Calculated properties

Y4RuNi3 (P4/mmm) was studied in PET-OMat-S (machine-learned potential), where its elastic stiffness constant C44 equals 29.87 GPa, its VRH Poisson's ratio equals 0.321, its longitudinal sound velocity vl (polycrystalline) equals 4.450 km/s, its vt (polycrystal) equals 2.284 km/s and its ΘD (elastic) equals 283.4 K. CoTi₃Si₂(100) (No. 58) (12.6 Å thick layer) was studied in GGA-PBEsol, where its surface energy equals 2.51 J/m^2. Within r2SCAN+D3(BJ)-ATM+SOC, the (110) surface of LuNbO4 (C2/m) (11.3 Å film) (remark: doubtful: it includes the strain energy of another functional's geometry) is found to have a surface energy of 0.81 J/m^2. Within r2SCAN+D3(BJ), V₂Nb₂CN₃(11-20) (No. 156) (7.2 Å thick layer) (remark: doubtful) is found to have a magnetization M of 0.28 μB per atom. SnCoF₆(10-10) (No. 148) (4.5 Å thick layer) was studied in GGA-PBEsol, where its mean NN distance equals 1.936 angstrom, its geometric slab thickness excluding atomic radii equals 4.902 angstrom and its shortest interatomic distance d_min equals 1.746 angstrom. Mo₄W₄Ta(100) (No. 139) (18.9 Å thick layer) was studied in HSE06 hybrid DFT, where its DOS within ~0.2 eV of EF equals 0.500 states/eV per atom. V_Pd[0] in Heusler InPd₂Er (simulation box of 32 atoms) was studied in GGA-PBEsol (remark: doubtful: the run may have ended in a false, metastable or unconverged electronic or spin state), where its DOS within ~0.4 eV of EF equals 1.773 states/eV per atom. Within SevenNet-0 (machine-learned potential), Sb_Si in Ge₈SiC (No. 44) (on 1 of 5 sublattice sites) (remark: doubtful: it relaxed to a cell whose proportions differ from the given one's by over 8%) is found to have a substitutional energy of 0.58 eV.